HISS predicts that Co in an interstitial position in α-alumina (No. 167) (N↑ − N↓ equivalent to 3 μB at q = +2 and 2 μB at q = +1) (remark: such barriers missed their lab check, and real ones can be far lower) has a classical hole-capture energy barrier from the crossing of the configuration-coordinate curves, initial charge +1 of 1.62 eV and a Marcus barrier for valence-band hole capture by the +1 charge state of 1.60 eV.

DD-r2SCAN gives a Zr monovacancy in ordered Hf0.5Zr0.5O2 (No. 7) (N↑ − N↓ equivalent to 0 μB at q = 0 and 1 μB at q = -1) (remark: the same atoms are lower as another defect; a lower electronic state was found; one vibration describes it poorly; the carrier changes its orbital on the way; from an extrapolated curve; such barriers missed their lab check, and real ones can be far lower) an electron capture barrier E_b (classical, CCD, initial charge state q = 0) of 0.00 eV.

HISS gives an O interstitial in c-indium oxide (total magnetic moment 0 μB for q = +2 and 1 μB for q = +1, metastable configuration at q = +2) (remark: a lower electronic state was found; one vibration describes it poorly; the host also self-traps holes; such barriers missed their lab check, and real ones can be far lower) a classical hole-capture energy barrier from the crossing of the configuration-coordinate curves, initial charge +1 of 0.94 eV.

DD-r2SCAN predicts that P-site Ga in ZB indium phosphide (N↑ − N↓ equivalent to 2 μB at q = 0 and 1 μB at q = -1) (remark: the spin is unsure; the carrier changes its orbital on the way; from an extrapolated curve; such barriers missed their lab check, and real ones can be far lower) has an electron capture barrier E_b (classical, CCD, initial charge state q = 0) of 0.14 eV and a classical hole-capture energy barrier from the crossing of the configuration-coordinate curves, initial charge -1 of 0.43 eV.

HSE gives Ga-site Pd in wurtzite gallium nitride (N↑ − N↓ equivalent to 2 μB at q = +1 and 3 μB at q = 0) (remark: from an extrapolated curve; such barriers missed their lab check, and real ones can be far lower) a classical hole-capture energy barrier from the crossing of the configuration-coordinate curves, initial charge 0 of 0.01 eV.

HISS predicts that Co in an interstitial position in baddeleyite-type hafnium oxide (N↑ − N↓ equivalent to 2 μB at q = +3 and 1 μB at q = +2) (remark: the host also self-traps holes; such barriers missed their lab check, and real ones can be far lower) has a classical hole-capture energy barrier from the crossing of the configuration-coordinate curves, initial charge +2 of 0.04 eV and a Marcus barrier for valence-band hole capture by the +2 charge state of 0.04 eV.

HSE predicts that O-site C in β-gallium oxide (3-fold Ga-coordinated O site, mean distance 1.91 Å, total magnetic moment 0 μB for q = +2 and 1 μB for q = +1, metastable configuration for q = +1) (remark: one charge is never the lowest (negative U); the host also self-traps holes; such barriers missed their lab check, and real ones can be far lower) has a classical hole-capture energy barrier from the crossing of the configuration-coordinate curves, initial charge +1 of 0.38 eV and a Marcus barrier for valence-band hole capture by the +1 charge state of 0.40 eV.

HISS gives an Al-vacancy complex (Al_Si–V_Si) in diamond cubic silicon (N↑ − N↓ equivalent to 2 μB at q = -1 and 1 μB at q = -2) (remark: the spin is unsure; it has rearranged away from the named sites; one vibration describes it poorly; such barriers missed their lab check, and real ones can be far lower) an electron capture barrier E_b (classical, CCD, initial charge state q = -1) of 0.03 eV and an E_b (Marcus), electron capture, q = -1 of 0.00 eV.